{"formula": "Cu2TlAlS3Se", "sg": "P1", "xc": "HSE06 hybrid DFT", "volume per atom [Å³/atom]": 21}
{"formula": "LaPt2Zn3", "sg": "P6/mmm", "xc": "DFT (PBEsol)", "elastic modulus C33 [GPa]": 223.4, "elastic modulus C44 [GPa]": 45.86, "directionally averaged bare plasma frequency [eV]": 5.896, "bare in-plane plasma frequency ω_p,ab [eV]": 4.301, "Drude plasma energy ħω_p along the c axis [eV]": 8.202, "ρ × λ (directional average) [10⁻¹⁶ Ω m²]": 10.86}
{"formula": "NiZnSn2O6", "sg": "R3", "xc": "r2SCAN meta-GGA", "largest on-site spin moment [μB]": 1.695}
{"formula": "ZnCdSe2", "sg": "P-4m2", "xc": "vdW-DF-C09", "volume per atom [Å³/atom]": 26}
{"formula": "Ir5Pt", "sg": "Cmmm", "xc": "r2SCAN meta-GGA", "volume per atom [Å³/atom]": 14}
{"formula": "Ta2NbWRu2", "sg": "Cmmm", "xc": "HSE06 hybrid DFT", "formation energy [eV/atom]": -0.4}
{"formula": "VNbMoP3", "sg": "R3", "case": "under biaxial strain of +1.6% in the (0001) plane, other dimensions fixed", "xc": "SevenNet-0 (machine-learned potential)", "lowest q = 0 optical phonon frequency ν_opt (minus sign if imaginary) [cm^-1]": 99.15}
{"formula": "Sr3PtO4", "sg": "I4/mmm", "case": "keeping the Ba3PtO4 lattice", "xc": "DD-r2SCANH", "computed min. direct gap [eV]": 4.215}
{"formula": "KAlSbH", "sg": "R3m", "case": "ε_biax = -2% in the (0001) plane", "xc": "DFT (PBEsol)", "computed E_gap [eV]": 1.6}
{"formula": "Ga3BAs2Sb2", "sg": "Pmm2", "xc": "HSE06 hybrid DFT", "computed min. direct gap [eV]": 0.440}
{"formula": "Zr5Ru3", "sg": "P4/mmm", "case": "[110] axis strained uniaxially by -2.25%", "xc": "r2SCAN meta-GGA", "lowest q = 0 optical phonon frequency ν_opt (minus sign if imaginary) [cm^-1]": 59.10}
{"formula": "Li3F2Cl", "sg": "P-3m1", "xc": "DFT (PBEsol)", "volume per atom [Å³/atom]": 11}
{"formula": "AcAlTe2", "sg": "P2_1/m", "xc": "DFT (PBEsol)", "volume per atom [Å³/atom]": 30}
{"formula": "TaSn", "sg": "I4/mmm", "case": "keeping the VSn lattice", "xc": "r2SCAN meta-GGA", "DOS near E_F (about ±0.2 eV) [states/eV per atom]": 0.759, "mean carrier speed at the Fermi energy [10⁵ m/s]": 4.050, "directionally averaged bare plasma frequency [eV]": 4.701, "bare in-plane plasma frequency ω_p,ab [eV]": 5.303, "Drude plasma energy ħω_p along the c axis [eV]": 3.170, "ρ × λ (directional average) [10⁻¹⁶ Ω m²]": 10.81}
{"formula": "MgHfAgZn", "sg": "F-43m", "xc": "r2SCAN meta-GGA", "formation energy [eV/atom]": -0.1}
{"formula": "MgAg2SiSe4", "sg": "I-42m", "case": "[001] axis strained uniaxially by -3%", "xc": "HSE06 hybrid DFT", "computed E_gap [eV]": 1.8}
{"formula": "CoGeSTe", "sg": "Cm", "xc": "HSE06 hybrid DFT", "DOS near E_F (about ±0.2 eV) [states/eV per atom]": 0.337}
{"formula": "BaAuPb3", "sg": "I4mm", "xc": "DFT (PBEsol)", "remark": "without LO-TO splitting", "maximum zone-center phonon frequency (no LO-TO splitting) [cm^-1]": 127}
{"formula": "Zr2Au2GaAl", "sg": "P-6m2", "xc": "r2SCAN meta-GGA", "theoretical density [g cm⁻³]": 10.17, "avg. NN distance r_NN [Å]": 2.717, "cell length a [Å]": 4.440, "c [Å]": 6.437, "mean bond length between the Au site and its 11 nearest neighbours [Å]": 2.935}
{"formula": "Mg2Y3Sc", "sg": "P4/mmm", "case": "[100] axis strained uniaxially by +1.5%", "xc": "PET-OMAD-S (machine-learned potential)", "volume per atom [Å³/atom]": 27}
{"formula": "ScHfZr2", "sg": "P4/mmm", "xc": "DFT (PBEsol)", "formation energy [eV/atom]": 0.0}
{"formula": "BaZn2GeAs", "sg": "I4mm", "xc": "SevenNet-0 (machine-learned potential)", "lowest q = 0 optical phonon frequency ν_opt (minus sign if imaginary) [cm^-1]": 40.17}
{"formula": "Mg5Ga", "sg": "R32", "xc": "r2SCAN meta-GGA", "DOS near E_F (about ±0.2 eV) [states/eV per atom]": 0.377, "directionally averaged bare plasma frequency [eV]": 6.183, "bare in-plane plasma frequency ω_p,ab [eV]": 5.889, "Drude plasma energy ħω_p along the c axis [eV]": 6.734, "ρ × λ (directional average) [10⁻¹⁶ Ω m²]": 12.73, "ρ_0λ within the basal plane [10⁻¹⁶ Ω m²]": 13.93}
{"formula": "LaSi2TaO8", "sg": "I-4", "xc": "DFT (PBEsol)", "elastic modulus C13 [GPa]": 144.8, "elastic modulus C33 [GPa]": 267.2, "elastic modulus C44 [GPa]": 36.29, "Poisson's ratio (Hill)": 0.357, "longitudinal sound velocity v_l (polycrystalline) [km s⁻¹]": 6.742, "transverse sound velocity v_t of the polycrystalline aggregate [km s⁻¹]": 3.176}
{"formula": "Ba2FeO2F2", "sg": "I4/mmm", "xc": "HSE03", "remark": "doubtful", "computed E_gap [eV]": 1.7}
{"formula": "HgZn4S5", "sg": "I-4", "xc": "DFT (PBEsol)", "electron band mass [m_0]": 0.14}
{"formula": "MgTlCl3", "sg": "Pm-3m", "xc": "TPSS", "volume per atom [Å³/atom]": 25}
{"formula": "ZrAu2Ga", "sg": "Fm-3m", "case": "keeping the ZrCu2Ga lattice", "xc": "DFT (PBEsol)", "remark": "doubtful", "mean carrier speed at the Fermi energy [10⁵ m/s]": 7.568}
{"formula": "LaAuPd2", "sg": "R3m", "xc": "SevenNet-0 (machine-learned potential)", "formation energy [eV/atom]": -0.7}
{"formula": "BaSrLaRuO6", "sg": "R3", "case": "[11-20] axis strained uniaxially by -1.5%", "xc": "MACE-MPA-0 (machine-learned potential)", "remark": "not the ground state", "volume per atom [Å³/atom]": 16}
{"formula": "SbRhF6", "sg": "R-3", "xc": "HISS", "computed E_gap [eV]": 4.0}
{"formula": "ZrTaSi", "sg": "P-62m", "case": "keeping the ZrMoSi lattice", "xc": "r2SCAN meta-GGA", "DOS near E_F (about ±0.2 eV) [states/eV per atom]": 0.937}